When ZrCo₂Ga₅ [No. 139] is calculated with r2SCAN meta-GGA, the electronic density of states at the Fermi level N(EF) is 0.38 per eV per atom.